Computed values

Formula & Space group & Method & Calculated minimum direct energy gap [eV] \\
\hline
monoclinic Ga$_5$AlP$_6$ & Cm & revPBE & 1.412 \\